At the PBE0-D3(BJ)//ωB97X-D3(BJ) level, the gas-phase dissociative electron attachment e⁻ + GeMe(NH2)3 → Ge(NH2)3⁻ + CH3 (remark: not checked against measurements) shows a thermochemical threshold energy at 0 K of 1.83 eV.
According to r2SCAN-D4//ωB97X-D3(BJ), the gas-phase ion-pair formation e⁻ + CH2FCH=CH2 → allyl⁺ + F⁻ + e⁻ (parent molecule: 3-fluoropropene, allyl: allyl radical) (remark: not checked against measurements) has a thermochemical threshold energy at 0 K of 8.93 eV.
According to ωB97M-V//ωB97X-D3(BJ), the gas-phase dissociative electron attachment e⁻ + Rh(hfac)(CO) → Rh(CO) + hfac⁻ (hfac: hexafluoroacetylacetonato) (remark: not checked against measurements) has a thermochemical threshold energy at 0 K of -0.42 eV.
According to r2SCAN-D4//ωB97X-D3(BJ), the gas-phase ion-pair formation e⁻ + Ga(NMe2)3 → Ga(NMe2)2⁺ + NMe2⁻ + e⁻ (remark: not checked against measurements) has a thermochemical threshold energy at 0 K of 8.77 eV.
According to r2SCAN-D4//ωB97X-D3(BJ), the gas-phase ion-pair formation e⁻ + MgBr → Mg⁺ + Br⁻ + e⁻ (remark: not checked against measurements) has a thermochemical threshold energy at 0 K of 7.01 eV.
At the CCSD(T)//ωB97X-D3(BJ) level, the dissociative (e,2e) reaction of gas-phase WF(OH) leading to neutral W(OH) and the F⁺ ion (remark: not checked against measurements; a ground state's spin is unsure) shows a thermochemical threshold energy at 0 K of 23.61 eV.
At the B2GP-PLYP-D3(BJ)//ωB97X-D3(BJ) level, the gas-phase dissociative electron attachment e⁻ + SnMe2Br → SnMeBr + CH3⁻ (remark: not checked against measurements) shows a thermochemical threshold energy at 0 K of 1.33 eV.
According to r2SCAN-D4//ωB97X-D3(BJ), the electron-impact fragmentation of SiH2ClBr gas into the cation SiH2Cl⁺ and the atomic anion Br⁻ (remark: not checked against measurements) has a thermochemical threshold energy at 0 K of 8.62 eV.